At the harmonic transition-state theory on r2SCAN+rVV10//rev-vdW-DF2 level, the reaction MoH2Cp2* + O* → MoH2(Cp)* + cyclo[CH(O)CHCHCHCH]* on Mo(321) precovered with 10.8 O per nm² (1.67 nm² cell) (remark: the same calculation in rev-vdW-DF2 missed its lab check on clean surfaces' barriers; an adsorbate's ring lies on the surface, and has nearly left its metal; an adsorbed state may be short-lived; it may split as it lands; the barrier may be far too high, as the path may not begin at the reactant's lowest pose; the layer rearranges into a higher form than its reference, and a lower one may exist; the barrier may be too low, as DFT didn't follow the whole path; DFT didn't follow the whole path; may be too fast, as any rise to the separated fragments isn't counted) shows a log10 of the forward rate coefficient in s⁻¹ per surface site at 200 °C, for unit coverages of the reactants of -20.6, a log10 of the forward rate coefficient in s⁻¹ per surface site at 300 °C, for unit coverages of the reactants of -14.8 and a log10 of the forward rate coefficient in s⁻¹ per surface site at 400 °C, for unit coverages of the reactants of -10.8.
At the DD-PBE0 on HSE06 geometries level, the point defect Tiᵢ in zinc-blende GaAs (charge +1, spin 3/2, about Td symmetry, nucleus: As with 4 Ga at 2.45 to 2.46 Å, 6.34 Å from the atom with the most spin, mean of 24 alike) shows a CQ(⁷⁵As) of -3.21 MHz and a net unpaired spin inside the atomic Voronoi polyhedron of 0.003 electrons.
At the PBEsol ΔSCF on HSE06 geometries level, an O atom (bonded to 2 Si at 1.62 Å with an angle of 132°; 3.3 Å from the defect's centre; 2.5 Å into the amorphous SiO2 from the interface) at a Si dangling bond (backed by three Si, a centre of the Pb family) with added F (charge 0; 0.1 Å into the Si from the interface) in a stack of SiO₂/Si(110) (remark: atoms' shifts narrowly missed their lab check; one small model of the interface) shows an O 1s core-level shift with respect to the mean binding energy in the interior of a-SiO₂ without the defect of -0.36 eV, an O 1s core-level shift in the initial-state approximation, relative to the average for atoms inside the amorphous SiO₂ in the absence of the defect of -0.12 eV and a total minus initial-state O 1s BE shift, both measured from the mean line inside the amorphous SiO₂ with the defect absent of -0.24 eV.
At the DD-r2SCAN level, C(Si)-Clᵢ in diamond cubic Si (#227) (net spin 1 μB at charge 0 and 0 μB at charge -1, in a metastable form at charge -1) (remark: one charge would lose its carrier to a band; such values missed their lab check) shows an emission FWHM at 0 K for hole capture in charge state -1 of 0.16 eV.
According to r2SCAN ΔSCF, V(S)-V(S) in zinc-blende ZnS (#216) (charge +2, atom: Zn with 3 S at 2.23 to 2.26 Å, 2.9 Å from the defect) (remark: such values missed their lab check, which had only other elements) has a Zn 2p core-level shift relative to the perfect crystal of 1.40 eV, an initial-state component of the zinc 2p XPS chemical shift, referenced to the defect-free host of 1.39 eV and a screening contribution to the Zn 2p binding-energy shift with respect to the pristine crystal of 0.01 eV.
At the HSE06 ΔSCF on r2SCAN geometries level, V(Hf)-Liᵢ in monoclinic HfO₂ (#14) (charge -1, atom: Li with 5 O at 1.94 to 2.30 Å, part of the defect) (remark: such values missed their lab check, which had only other elements) shows a Li 1s XPS chemical shift vs. Li on the Hf site (q = -3) of 0.54 eV.
At the LAK on r2SCAN geometries level, a Zn atom (with a share of the trapped electrons; neighbours O at 1.89 and 1.93 Å; nearest metal Ga at 2.45 Å; 1.57 Å from the defect) at an O vacancy (charge 0; the missing O was bonded to 1 Ga and 2 Zn; nearest metals Zn at 1.6 Å, Zn at 1.6 Å, Ga at 1.6 Å, Zn at 3.2 Å and Zn at 3.4 Å) in a-Ga-Zn-O (cation ratio Ga:Zn = 1:5) (remark: such values missed their lab check; a learned potential made the glass) shows a nuclear quadrupole coupling constant C_Q of ⁶⁷Zn of 36.0 MHz and a quadrupole asymmetry parameter η of 0.29.
At the r2SCAN on r2SCAN+rVV10 geometries level, a surface Ir atom (bonded to 9 Ir, and to C of the adsorbate; 0.1 Å above the adsorbate-free surface's top heavy atom) beside the adsorbed product of the step OMe* → O* + CH3* (earlier: OMe is adsorbed alone) on pristine Ir(111) (coverage 0.98 per nm²) (remark: the product may have lower forms) shows an initial-state Bader charge of Ir (no core hole) of 0.08 e and a q_Bader(Ir) with the core hole (hole charge included) of -0.11 e.
According to RPBE//rev-vdW-DF2, the reaction Ti(N(CH3)2)2Cl2* → Ti(N(CH3)2)2Cl* + Cl* on Al-terminated γ-TiAl(110) precovered with 6.6 H per nm² (1.37 nm² cell) (remark: counts from the reactant's rearranged layer) has a TS energy vs. gas-phase reactant of -0.25 eV and a ΔETS relative to the clean surface (gas-phase reference for both) of -0.29 eV.
According to ωB97X-D3(BJ), the reactant complex of the gas-phase oxygen transfer Cu(acac) + N2O → CuO(acac) + N2 (singlet; acac: acetylacetonate) has a r_N–O (bond cleaved in the reaction) of 1.18 Å, a Mayer bond order (MBO) of the N–O bond cleaved during the reaction of 1.85, a d(Cu–O) for the bond formed by the reaction of 4.18 Å and a Cu-O Mayer bond order (bond formed by the reaction) of 0.03.
At the PBEsol on r2SCAN+rVV10 geometries level, Ruddlesden-Popper Ca5Ti4O13 (stress-free, space group Cmc21, the ideal Ruddlesden-Popper cell's axes a ≤ b) (remark: not checked against measurements) shows an a-axis Born effective charge averaged over the Ca atoms of 2.41 e, a mean Born charge of calcium in the b direction of 2.41 e, an average dynamical effective charge of calcium in the c direction of 2.55 e, an a-axis Born effective charge averaged over the Ti atoms of 6.85 e, a mean Born charge of titanium in the b direction of 6.85 e and an average dynamical effective charge of titanium in the c direction of 6.27 e.
At the rev-vdW-DF2 level, the band of the bend of OH bonded to Si (mixed with the Si-O stretch of OH bonded to Si; the 3rd highest in wavenumber of 3 such; one mode per cell) at the reacting site after the step O-H* + SiMe3(NC4H8) → O-SiMe2(NC4H8)* + CH4 on amorphous SiO2 with 4.1 OH per nm² (1.5 nm² cell) (remark: such values missed their lab check in r2SCAN+rVV10; one small patch, and a learned potential made the glass; the product may have lower forms) shows a harmonic frequency of 1056 cm⁻¹.
According to RPBE//r2SCAN+rVV10, the reaction O-H* + Ti(OEt)4 → O-Ti(OEt)3* + EtOH (first ligand exchange) on hydroxylated α-Al2O3(0001), with 15.3 bridging OH per nm² (1.37 nm² cell) (remark: r2SCAN+rVV10 missed its lab check on barriers) has an activation energy Ea measured from the adsorbed state of 0.79 eV, a ΔETS (vs. separated reactants) of 1.27 eV, a reverse barrier from the adsorbed products of 0.58 eV and an effective barrier with desorption included (largest climb from any state to a later one along the reaction path) of 1.27 eV.
According to r2SCAN+rVV10, rock salt AlN with Ca on 6.25% of the cation sites and compensating vacancies on 2.08% of the N sites (stress-free, one quasi-random Al45Ca3N47 cell) (remark: the same calculation in HSE06 missed its lab check) has a calculated band-gap energy (counting any defect levels) of 1.7 eV.
At the HSE06-D3(BJ)//r2SCAN+rVV10 level, the etch step (*Ge)2GeCl2 + HF(g) → (*Ge)GeCl2F + *GeH (HF breaking the Ge-Ge back bond; once the site has reacted with 1 Cl2) on Cl-Ge(100) surface (2×1, 1 Cl on each dimer atom) (1.28 nm² cell) (remark: r2SCAN+rVV10 missed its lab check on barriers; includes the strain of a crowded layer) shows an Ea (from the adsorbed state) of 1.11 eV, a ΔETS vs. isolated reactants of 0.87 eV, a reverse barrier of 1.45 eV and an overall forward barrier (maximum energy rise between any two states in reaction order) of 1.11 eV.
According to HISS, near-interface C_O plus H in an a-SiO₂/a-InGaZnO₄ stack (1.7 Å into the amorphous InGaZnO4 from interface 1) (remark: one site in one model; includes a wider rearrangement of the stack; an unsure charge correction; the passivant doesn't stay bonded at the defect; not checked against measurements) has a detachment energy of hydrogen as a free atom, with the charge state staying at +4 of 0.90 eV.
According to transition-state theory on PBEsol with r2SCAN+rVV10's prefactor, the Co monomer on Ru(0001) with a quarter of the first-layer atoms replaced by Ir (remark: not checked against measurements; the added element's arrangement is assumed) has a hop frequency per pathway in the easiest direction at 25 °C of 1.6e+07 s⁻¹, a hop frequency per pathway in the easiest direction at 100 °C of 1.8e+08 s⁻¹, a hop frequency per pathway in the easiest direction at 250 °C of 2.8e+09 s⁻¹ and a hop frequency per pathway in the easiest direction at 400 °C of 1.3e+10 s⁻¹.
According to r2SCAN, interstitial Co in amorphous HfAl₂O₅ (charge -1, mean over cells' lowest sites) (remark: this method missed its lab check; a learned potential made the glass) has a shortest Co–X distance (X = any atom) of 2.10 Å.
At the r2SCAN-D4//ωB97X-D3(BJ) level, the gas-phase oxidative addition IrCl(CO)2 + CH3CH2I → Ir(C2H5)ClI(CO)2 (remark: the same calculation in ωB97M-V missed its lab check on activation energies; backside and radical paths weren't searched) shows a Δ‡H at 298 K (singlet PES, referenced to separated reactants) of -3.4 kJ/mol.
According to LDA on PBEsol geometries, randomly distributed Ti_Cu substitutional defects in Cu (#225) (12.0 per 100 lattice sites) has a density of states at the Fermi level of 0.53 states/(eV atom).
At the binary-encounter-Bethe (BEB) theory on G0W0 levels//ωB97X-D3(BJ) level, gaseous Ta(tBu)F4 (name: (tert-butyl)tetrafluorotantalum) (remark: not checked against measurements) shows an electron-impact ionisation rate coefficient for Maxwellian electrons at kT = 2 eV of 1.8e-16 m³/s, an electron-impact ionisation rate coefficient for Maxwellian electrons at kT = 3 eV of 2e-15 m³/s, an electron-impact ionisation rate coefficient for Maxwellian electrons at kT = 5 eV of 1.7e-14 m³/s and an electron-impact ionisation rate coefficient for Maxwellian electrons at kT = 10 eV of 1.1e-13 m³/s.
At the r2SCAN level, an O atom (bonded to 2 Ga and 1 Zn; 3.71 Å from the defect) at an O vacancy (charge 0; the missing O was bonded to 2 Ga and 1 Zn; nearest metals Ga at 1.5 Å, Ga at 1.6 Å, Zn at 3.3 Å, Ga at 3.3 Å and Ga at 3.5 Å) in amorphous Ga-Zn oxide (Ga:Zn = 2:1) (remark: not checked against measurements; a learned potential made the glass; with the core hole its sign may differ) shows a ΔEB(O 1s, initial state) with respect to the pristine-film O average of 0.27 eV and a defect-induced initial-state shift in the O 1s binding energy of the same atom of 0.09 eV.
At the optB88-vdW//rev-vdW-DF2 level, CH₃CH₂CH₂CH* dissociation to CH₃CH₂CH₂C* and H* on C54-phase TiSi₂(131) with mixed Si/Ti termination (indexed with a < b < c) (remark: the same calculation in rev-vdW-DF2 missed its lab check) shows a barrier height from the adsorbed reactant to the transition state of 0.83 eV.
At the ωB97M-V//ωB97X-D3(BJ) level, the reactant adduct in the vapor-phase ligand-exchange step TiHI₃ + BH₃ → TiH₂I₂ + BH₂I (singlet) (remark: not checked against measurements) shows an enthalpy relative to the separated reactants at 298 K of -185.7 kJ/mol.